- a C vacancy near the interface of SiO2 on 4H-SiC(11-20), 3.8 Å into the 4H-SiC from interface 2, at a site bonded to 4 Si: TASK (remark: one site in one model; a metastable level in HSE06; includes a wider rearrangement of the stack; the same calculation in HSE06 missed its lab check) (0/-1) charge transition level above the VBM of 4H-SiC 2.77 eV